Calculated properties

* Au2In2Sb (space group P3m1): r²SCAN volume 25 A^3/atom
* LiAu5 (space group P2/m): PBEsol volume 17 A^3/atom